Calculated properties

| crystal | space group | system | theory | result |
|---|---|---|---|---|
| Ba4SrO4 | I4/m | (100) surface | DFT-r2SCAN | WF 2.51 eV |
| Sr2HfO4 | Pbca | - | DFT-r2SCAN | mean atomic volume 15.2 Å^3/atom |